CuAl2-type Zr2Ni, -1.5% (100) biaxial strain; EAM (force field); total energy per atom referenced to zero strain 2.253 meV atom⁻¹; average of the two in-plane principal stresses (tension taken as positive) -1.447 GPa
trigonal W4Se7Te (P3m1), +1.5% (0001) biaxial strain; PBE+D3(BJ) (remark: doubtful); me* 0.48 mₑ
cubic In4SbAs3 (P-43m); SevenNet-l3i5 (machine-learned potential); theoretical Vickers hardness (Hv, empirical model) 2.777 GPa; vL (polycrystal) 3.551 km/s; transverse elastic wave velocity in the polycrystal 1.853 km/s; θD from elastic constants 196.0 K
tetragonal LiYZn6P5 (I4mm); DFT (PBE); average DOS within approximately ±0.4 eV of the Fermi level 0.206 states/eV per atom
rhombohedral ScAuH2F2 (R3m), external pressure of 1.5 GPa; PBE+D3(BJ); cell parameter a 3.282 Å; unit-cell parameter c 25.00 Å; ρ 6.023 g/cm^3; mean distance to the closest neighbouring atom 1.921 Å; shortest F–neighbor distance in the first coordination shell 1.831 Å; maximum distance from F to its first-shell neighbors 2.337 Å
zinc blende AgI, initially I-4m2; r2SCAN meta-GGA (remark: doubtful: it includes the strain energy of another functional's geometry); structural energy difference relative to the P4/nmm form -14.34 meV atom⁻¹
TaNbC2 (P-6); SevenNet-0 (machine-learned potential); B0 297 GPa
tetragonal NiAgSi4 (P4/mmm), -2% (001) biaxial strain; DFT (PBEsol); cell parameter a 3.687 Å; unit-cell parameter c 6.717 Å; ρ 5.071 g/cm^3; mean distance to the closest neighbouring atom 2.392 Å; shortest Ag–neighbor distance in the first coordination shell 2.662 Å; maximum distance from Ag to its first-shell neighbors 2.662 Å